Computed values

formula	system	functional	remark	initial-state In 1s core-level shift (CLS) from the mean In binding energy in the defect-free film [eV]	initial-state In 1s core-level binding energy shift relative to the same atom in the defect-free structure [eV]
amorphous InGaZnO4	In atom (bonded to 5 O and 1 H; to 6 O without the defect; 2.06 Å from the defect) (the lower in shift of 2 such) at an O vacancy holding two H (charge 0; as two H on metals; the missing O was bonded to 3 In and 1 Ga; nearest metals Ga at 1.7 Å, In at 2.1 Å, In at 2.3 Å, In at 2.6 Å and Zn at 3.4 Å)	DFT-r2SCAN	not checked against measurements; a learned potential made the glass; with the core hole its sign may differ	0.18	0.41